Simulation summary

crystal	symmetry	theory	result
Ti$_3$Ir	Immm, orthorhombic	r²SCAN	average QTAIM charge of Ti 0.82 e; average QTAIM charge of Ir -2.45 e
Ba$_2$Pb(AsO$_4$)$_2$	R-3m, rhombohedral	r²SCAN	average QTAIM charge of Ba 1.65 e; average QTAIM charge of Pb 1.50 e; average QTAIM charge of As 2.79 e; average QTAIM charge of O -1.30 e
GdThAs$_2$	R-3m, rhombohedral	r2SCAN+rVV10	average QTAIM charge of Gd 1.64 e; average QTAIM charge of Th 1.89 e; average QTAIM charge of As -1.77 e
CoNi$_3$Cu	R3m, rhombohedral	r²SCAN	average QTAIM charge of Co 0.13 e; average QTAIM charge of Ni -0.05 e; average QTAIM charge of Cu 0.02 e
C$_{18}$H$_{14}$ClNO$_2$	P2$_1$, monoclinic	r2SCAN+rVV10	average QTAIM charge of C 0.15 e; average QTAIM charge of H 0.08 e; average QTAIM charge of O -1.18 e; average QTAIM charge of N -1.27 e; average QTAIM charge of Cl -0.27 e
TiPd$_{12}$Sn$_3$	P4/mmm, tetragonal	r²SCAN	average QTAIM charge of Ti 1.60 e; average QTAIM charge of Pd -0.35 e; average QTAIM charge of Sn 0.86 e
Y$_3$S$_4$	C2/m, monoclinic	r²SCAN	average QTAIM charge of Y 1.93 e; average QTAIM charge of S -1.45 e
BaPtIn$_3$	I4mm, tetragonal	r²SCAN	average QTAIM charge of Ba 1.28 e; average QTAIM charge of Pt -1.34 e; average QTAIM charge of In 0.02 e
K$_2$Sc$_2$P$_2$O	I4/mmm, tetragonal	r²SCAN	average QTAIM charge of K 0.76 e; average QTAIM charge of Sc 1.79 e; average QTAIM charge of P -1.82 e; average QTAIM charge of O -1.44 e
Cu9Ti2O6(B2O5)2(BO3)2	P-1	r2SCAN+U	average QTAIM charge of Cu 1.24 e; average QTAIM charge of Ti 2.39 e; average QTAIM charge of B 2.42 e; average QTAIM charge of O -1.38 e
NiIr$_4$Ga$_5$	P4/mmm, tetragonal	r²SCAN	average QTAIM charge of Ni -0.29 e; average QTAIM charge of Ir -0.90 e; average QTAIM charge of Ga 0.78 e
Mg$_2$Pt$_3$Ga$_2$	R-3m, rhombohedral	r²SCAN	average QTAIM charge of Mg 1.59 e; average QTAIM charge of Pt -1.51 e; average QTAIM charge of Ga 0.67 e